{"compound": "Si39P2Se40S39", "space_group": "P1", "method": "vdW-DF3-opt2", "theoretical band gap [eV]": 2.04}
{"compound": "AlGeP", "space_group": "P3m1", "method": "HSE06", "theoretical least direct gap [eV]": 1.78, "theoretical band gap with spin-orbit coupling [eV]": 1.17}
{"compound": "trigonal Ge7S3 (0001)", "space_group": "P-3", "method": "r2SCAN", "surface energy [J/m²]": 0.50}
{"compound": "schmitterite (uranyl tellurite)", "method": "HSE06", "theoretical band gap [eV]": 3.86}